nitrogen substituting for oxygen in amorphous InGaZnO4 with a low density of 5.53 g/cm³, O site, original bond lengths Ga–O 1.86 Å, Zn–O 1.94 Å, In–O 2.32 and 2.40 Å; DD-PBE0 (remark: a learned potential made the glass; not checked against measurements, and a related check on crystals missed; a single hole may be bound too weakly; one site in one model); Ec − ε(1+/0): 1.57 eV; Ec − ε(0/1-): 1.52 eV; ε(1+/0) − Ev: 2.15 eV; ε(0/1-) − Ev: 2.19 eV